Computed values

compound; case; functional; remark; energy relative to the bulk rutile (P42/mnm) phase without strain [meV per cation]; energy of the equally strained crystal that it was cut from relative to the bulk rutile (P42/mnm) phase without strain [meV per cation]
anatase TiO₂ (101) (bulk I41/amd, free-standing slab, 4 cation layers); biaxial strain ε = -2%, bare surfaces; r2SCAN on r2SCAN+rVV10 geometries; "not checked against measurements; these methods wrongly put other TiO2 phases below rutile"; 178.4; -12.1